WC run on Ta2W2MoSi10 [Fmm2] finished: density of states within about 0.4 eV of the Fermi energy = 0.219 states/eV per atom
DFT (LDA) run on Y4C2Te, (11-20) film, about 7 Å thick (on the ordered crystal's own axes) finished: density of states within about 0.2 eV of the Fermi energy = 0.330 states/eV per atom
DFT-PBEsol run on BaCaGa [P4/nmm], Ca_Ba (q = 0) center, 24 atoms per supercell finished: density of states within about 0.4 eV of the Fermi energy = 1.221 states/eV per atom
PET-OMat-S (machine-learned potential) run on Pt2AuAg3 [P-3m1] finished: formation energy per atom = -0.06 eV per atom
r2SCAN+rVV10 run on Sn7ZnO8 [Amm2] finished: calculated largest energy gap near the Fermi level = 0.834 eV, calculated occupied-unoccupied gap = 0.834 eV
DFT (r2SCAN) run on Ba2PtPd [P21/m], (010) surface, 4.6 Å film finished: avg. NN distance r_NN = 2.884 Å, film thickness (nucleus to nucleus) = 3.685 Å, minimum atomic pair distance r_min = 2.644 Å
BLYP run on V2GaC (11-20) [R-3m], 7.3 Å thin film (remark: doubtful: it includes the strain energy of another functional's geometry) finished: surface formation energy = 2.02 J m-2
DFT-PBEsol run on Co4CdSi3 [R3] finished: density of states within about 0.4 eV of the Fermi energy = 0.802 states/eV per atom, spin polarization near the Fermi level = -25.25 %, maximum local spin moment = 0.422 Bohr magnetons
DFT (r2SCAN) run on ordered In0.6Al0.4P [C2/m], Si_Al center, substitution level 1/6 (remark: doubtful: the cells may differ in a second way, such as a distortion that only some of them made, so their differences needn't come from the stated change) finished: substitution energy = 0.52 eV
DFT (r2SCAN) run on phi-AgIn2 [I4/mcm], Al substituting for Ag, 1 in 8 finished: average of the 10 shortest interatomic distances from the doping site = 2.940 Å, ΔV/V (per-atom volumes) = -0.068 %
PET-OMat-S (machine-learned potential) run on MnPdCo5Ni [Amm2] finished: formation energy per atom = 0.05 eV per atom
hybrid DFT (HSE06) run on gamma-nickel(II) orthosilicate, Cd_Ni center, substitution level 1/8 finished: substitution energy = 1.77 eV
DFT (r2SCAN) run on Y6In3O2 (101) [I4/mmm], 4.6 Å thin film finished: avg. NN distance r_NN = 2.502 Å, film thickness (nucleus to nucleus) = 3.422 Å, minimum atomic pair distance r_min = 2.260 Å
DFT (r2SCAN) run on molybdenum digermanide (0001) [P6222], 11.2 Å thin film finished: avg. NN distance r_NN = 2.541 Å, film thickness (nucleus to nucleus) = 9.255 Å, minimum atomic pair distance r_min = 2.478 Å
PET-OMat-S+D3(BJ) (machine-learned potential) run on mercury(II) bromide [P-3m1], 2D sheet, 4 monolayers finished: cleaving energy = 0.21 J m-2
DFT (LDA) run on HgP2 (001) [P43212], 9.8 Å thin film finished: EA = 3.51 eV
DFT-PBEsol run on Sc3PtGa2Al3 [P-62m], Zr_Sc center, substitution level 1/9 finished: density of states within about 0.4 eV of the Fermi energy = 0.316 states/eV per atom
DFT-PBEsol run on Sc3CuZn3Si2 [P-62m] finished: density of states within about 0.2 eV of the Fermi energy = 0.284 states/eV per atom, G_Hill = 75.75 GPa, aggregate Young's modulus Y (VRH) = 184.8 GPa, C11 = 191.8 GPa, C12 = 55.58 GPa, C13 = 75.97 GPa
hybrid DFT (HSE06) run on ScHf3N2 [P-3m1], N_i (q = 0) center, 36 atoms per supercell finished: density of states within about 0.4 eV of the Fermi energy = 0.440 states/eV per atom
DFT-PBEsol run on Ir2Pt [P-3m1] finished: density of states within about 0.4 eV of the Fermi energy = 1.159 states/eV per atom
DFT (r2SCAN) run on perovskite LuGaO3 [Pnma], (100) surface, 5.5 Å film finished: surface formation energy = 1.49 J m-2
DFT-PBEsol run on Hf2PtSi2 (100) [P4/mbm], 9.5 Å thin film finished: density of states within about 0.2 eV of the Fermi energy = 0.468 states/eV per atom
r2SCAN-L run on Ca5Zn2Sb [Fmmm], neutral Sb vacancy, 32-atom cell finished: density of states within about 0.4 eV of the Fermi energy = 0.873 states/eV per atom
hybrid DFT (HSE06) run on ordered Ga0.4Al0.6P0.2Sb0.3As0.5 [C2] finished: atomic volume = 24.1 Å³ per atom